Hf3Fe2Ag in P4/mmm by r²SCAN → Hf 5d partial density of states at the Fermi level per eV per Hf atom 0.50, Fe 3d partial density of states at the Fermi level per eV per Fe atom 0.40, Ag 4d partial density of states at the Fermi level per eV per Ag atom 0.067
Cu2BSe3 in Cmc21 by r²SCAN → 3d orbital population per Cu atom (occupied states) 9.7, EF-referenced center of mass of the occupied Cu 3d partial DOS -2.24 eV, 2p orbital population per B atom (occupied states) 2.3, 4p orbital population per Se atom (occupied states) 4.5, EF-referenced center of mass of the occupied Se 4p partial DOS -3.69 eV
AcO(OH) in P21 by r²SCAN → mean Bader basin volume V_Bader of Ac 22.6 Å3, mean Bader basin volume V_Bader of O 16.9 Å3, mean Bader basin volume V_Bader of H 2.5 Å3
Sc-Ru-Ga compound Sc2Ru4Ga3 in C2/m by r²SCAN → modulus of elasticity in shear 67.4 GPa, tensile modulus 178 GPa, Poisson ratio 0.32, calculated density 8.58 g cm⁻³, bulk modulus 164 GPa, universal anisotropy index (5G_V/GR + KV/KR − 6) 0.55
K2(PF6)Br in C2/m by r²SCAN → enthalpy of formation -2.8 eV per atom
lanthanum yttrium scandium sulfide LaY2ScS4 in P2/m by r²SCAN → absorption cross section per particle volume (C_abs/V) for a small sphere immersed in water, 400 to 700 nm 57 μm²/μm³, absorption cross section per particle volume (C_abs/V) for a small sphere immersed in water, 700 to 1350 nm 4.8 μm²/μm³
Au-Al-Sn compound Au3AlSn in C2/m by r²SCAN → Al-site Vzz 2.00 ×10²¹ V/m², EFG asymmetry parameter η at the Al site 0.98, abs(CQ) for Al 7.09 MHz, highest ν_NQR(Al) 1.88 MHz, Sn-site Vzz -5.21 ×10²¹ V/m², EFG asymmetry parameter η at the Sn site 0.13
barium aluminum silicide Ba2Al3Si2 in C2/m by r²SCAN → CIELAB lightness 73, a* 3, CIELAB b* -4, C* value in CIELAB color space 5